Simulation summary

| Compound | Symmetry | Functional | d_avg (Ge site to first-shell neighbours) [angstrom] |
|---|---|---|---|
| La2Ge2S3OCl2 | Pm, No. 6 | GGA-PBEsol | 2.519 |
| Ge4O2SBr2 | C2/m, No. 12 | r²SCAN | 2.148 |